[HISS] SnPt6Mg (P4/mmm, no. 123), neutral Pt-site vacancy (V_{Pt}) (next to 2 Mg, 8 Pt and 2 Sn), 32 atoms per supercell: density of states within about 0.4 eV of the Fermi level = 0.420 states/eV per atom
[r²SCAN+rVV10] NiCo2Ti (P4/mmm, no. 123), neutral Co-site vacancy (V_{Co}), 32 atoms per supercell (remark: doubtful): density of states within about 0.4 eV of the Fermi level = 0.543 states/eV per atom, spin polarisation near the Fermi level = -80.12 %, net spin moment of the cell = 13.19 μB, largest spin moment on one atom = 1.414 μB
[DFT-HSE06] ZnTiMg (P4/nmm, no. 129), In substituting for Mg (In_{Mg}), substituted fraction x = 1/8: density of states within about 0.4 eV of the Fermi level = 0.529 states/eV per atom
[PET-OMat-S (machine-learned potential)] half-Heusler MgLiN, neutral Li-site vacancy (V_{Li}), 48-atom cell, μi = μi(pure element): defect formation energy = 1.37 eV